DFT results

According to r2SCAN+rVV10, Pca2₁ Hf₀.₅Zr₀.₅O₂ ((101) film at 0% biaxial strain, one quasi-random Hf16Zr16O64 cell, lowest unconstrained path found for polarization reversal in 32 formula units) (remark: not checked against measurements) has a polarization switching barrier of 57.3 meV per formula unit.
At the r²SCAN level, wurtzite GaN co-doped with Li (4.17% of cation sites) and Ta (4.17% of cation sites) (stress-free, one quasi-random Ga44Li2Ta2N48 cell, uniform polarization reversal through the layered hexagonal structure) (remark: not checked against measurements) shows a polarization switching barrier of 391.3 meV per formula unit, an energy of the switched state referenced to the as-built state, dopants staying on the same sites of 3.0 meV per formula unit and a spontaneous polarization P_s (half the switched charge along c) of 131.6 μC/cm².
At the GGA-PBEsol level, Y/Ta co-substituted Pca2₁ Hf₀.₅Zr₀.₅O₂ (Y on 6.25% of cation sites, Ta on 6.25% of cation sites) ((001) film at -2% biaxial strain, one quasi-random Hf14Zr14Y2Ta2O64 cell, uniform polarization reversal with the polar and spacer layers swapping roles) (remark: not checked against measurements) shows a polarization switching barrier of 52.1 meV per formula unit, an energy of the switched state referenced to the as-built state, dopants staying on the same sites of -2.3 meV per formula unit and a spontaneous polarization P_s (half the switched charge along c) of 59.8 μC/cm².
At the r²SCAN level, polar orthorhombic (Pca21) Hf0.5Zr0.5O2 with Y on 12.5% of the cation sites and compensating vacancies on 3.12% of the O sites ((001) film at -2% biaxial strain, one quasi-random Hf14Zr14Y4O62 cell, lowest unconstrained path found for polarization reversal in 32 formula units) (remark: not checked against measurements) shows a polarization switching barrier of 53.4 meV per formula unit.
According to r2SCAN+rVV10, Pca2₁ ZrO₂ ((101) film at -3% biaxial strain, uniform polarization reversal through the tetragonal structure) (remark: not checked against measurements) has a polarization switching barrier of 29.1 meV per formula unit, a spontaneous polarization P_s (half the switched charge along c) of 60.7 μC/cm² and a spontaneous polarization along the film normal of 45.0 μC/cm².
According to GGA-PBEsol, polar orthorhombic (Pca21) ZrO₂ with Ce on 12.5% of the cation sites ((111) film at +2% biaxial strain, one quasi-random Zr28Ce4O64 cell, uniform polarization reversal through the tetragonal structure) (remark: not checked against measurements; probably an upper bound) has a polarization switching barrier of 13.9 meV per formula unit.
At the GGA-PBEsol level, beryllium-doped wurtzite ZnO (25% of cation sites) ((0001) film at +1% biaxial strain, one quasi-random Zn36Be12O48 cell, lowest unconstrained path found for polarization reversal in 48 formula units) (remark: not checked against measurements) shows a polarization switching barrier of 52.3 meV per formula unit.
According to HSE06 on r2SCAN+rVV10 geometries, wurtzite AlN co-doped with Ca (8.33% of cation sites) and Hf (8.33% of cation sites) ((0001) film at +1% biaxial strain, one quasi-random Al40Ca4Hf4N48 cell, lowest unconstrained path found for polarization reversal in 48 formula units) (remark: not checked against measurements) has a polarization switching barrier of 65.7 meV per formula unit.
At the HSE06 on r2SCAN+rVV10 geometries level, vacancy-compensated Nd-doped Pca2₁ ZrO₂, Nd on 6.25% of cation sites and vacancies on 1.56% of O sites ((001) film at 0% biaxial strain, one quasi-random Zr30Nd2O63 cell, uniform polarization reversal with the polar and spacer layers swapping roles) (remark: not checked against measurements) shows a polarization switching barrier of 32.1 meV per formula unit.
At the GGA-PBEsol level, wurtzite GaN co-doped with Be (4.17% of cation sites) and Sn (4.17% of cation sites) (stress-free, one quasi-random Ga44Be2Sn2N48 cell, lowest unconstrained path found for polarization reversal in 48 formula units) (remark: not checked against measurements) shows a polarization switching barrier of 108.6 meV per formula unit.